Within HSE06 hybrid DFT, Cs4Mn3Cl10 (I4/mmm) is found to have a max. abs. magnetic moment per Mn atom (within atomic spheres) of 4.49 Bohr magnetons.